## ScPd14Ga in P4/mmm
r2SCAN results
mean Bader charge on scandium atoms: 1.66 e
mean Bader charge on palladium atoms: -0.17 e
mean Bader charge on gallium atoms: 0.71 e

## CaLaMg2Au4 in P4/mmm
r2SCAN results
DOS(E_F): 0.58 per eV per atom

## RbNaAgBi in P2_1/m
r²SCAN+rVV10 results
E_f: -0.36 eV atom⁻¹

## Cs3PdH7 in P4/mbm
r2SCAN results
E_f: -0.28 eV atom⁻¹

## CsCdMnCl5 in C2/c
r²SCAN+U+rVV10 results
E_f: -1.67 eV atom⁻¹

## Ca2Ag4InGa3 in P-4m2
r2SCAN results
distance between the nearest silver and gallium atoms: 2.52 angstrom
distance between the nearest silver and indium atoms: 2.75 angstrom
distance between the nearest calcium and silver atoms: 3.32 angstrom

## PuPO in Cmcm
HSE06 results
computed E_g: 0.00 eV

## C8H18BrLiN2O4 in Fdd2
r²SCAN+rVV10 results
average Bader volume of Li: 3.0 Å3
average Bader volume of C: 8.2 Å3
average Bader volume of O: 17.8 Å3
average Bader volume of N: 8.7 Å3
average Bader volume of H: 5.8 Å3
average Bader volume of Br: 43.2 Å3